First-principles data

compound, case, theory, remark, "log10(equilibrium coverage) of the molecularly adsorbed species at 250 °C, as a fraction of sites and with reactions neglected"
clean Cu(111), "bis(cyclopentadienyl)dimethylhafnium adsorbed on a full inhibitor layer of acetic acid (bound by AcOH → C2H3O2* + ½ H2; 6.7 per nm²), 1.48 nm² supercell, gas pressure 10 Pa", transition-state theory on r2SCAN+rVV10, not checked against measurements; with estimated vibrations, -10.3
amorphous HfO2 with 6.7 OH per nm², "GaCl3 adsorbed on a full inhibitor layer of aniline (bound by aniline + OH* → C6H6N* + H2O; 4.2 per nm²), 1.19 nm² cell, gas at 10 Pa", transition-state theory on r2SCAN+rVV10, not checked against measurements; one patch of a glass that a learned potential made; with estimated vibrations, -3.5
clean TiN(100), "bis(ethylcyclopentadienyl)ruthenium adsorbed on a full inhibitor layer of octylphosphonic acid (bound by OctPO3H2 → PC8H18O3* + ½ H2; 5.0 per nm²), less one molecule per cell,, 1.78 nm² supercell, gas pressure 10 Pa", transition-state theory on rev-vdW-DF2//r2SCAN+rVV10, not checked against measurements; its electronic state is in doubt; with estimated vibrations, -10.4
methylated a-SiO2 (SiOCH model) with 2.8 Si-CH3 and 1.4 OH per nm², "bis(1-dimethylamino-2-propoxo)nickel adsorbed, 1.45 nm² supercell, gas pressure 10 Pa", transition-state theory on HSE06-D3(BJ)//r2SCAN+rVV10, not checked against measurements; one patch of a glass that a learned potential made; the slab may have a lower form, -1.5
bare Mo(110), "dicarbonyl(methylcyclopentadienyl)(nitrosyl)molybdenum adsorbed on a full inhibitor layer of aniline (bound by aniline → C6H6N* + ½ H2; 2.6 per nm²), less one molecule per cell,, 1.54 nm² cell, gas at 10 Pa", transition-state theory on optB88-vdW//r2SCAN+rVV10, not checked against measurements; the adsorbed molecule has taken so much charge that it has all but reacted; with estimated vibrations, 0.0
bare W(110), "triisobutylaluminium adsorbed on a full inhibitor layer of aniline (bound by aniline → C6H6N* + ½ H2; 2.7 per nm²), less one molecule per cell,, 1.48 nm² cell, gas at 10 Pa", transition-state theory on optB88-vdW//r2SCAN+rVV10, not checked against measurements; with estimated vibrations, 0.0
clean Ru(0001), "dicobalt hexacarbonyl tert-butylacetylene adsorbed on a full inhibitor layer of (dimethylamino)trimethylsilane (bound by SiMe3(NMe2) → SiC5H14N* + ½ H2; 1.9 per nm²), 1.57 nm² supercell, gas pressure 10 Pa", transition-state theory on rev-vdW-DF2//r2SCAN+rVV10, not checked against measurements; it binds more strongly between the inhibitors; with estimated vibrations, -10.7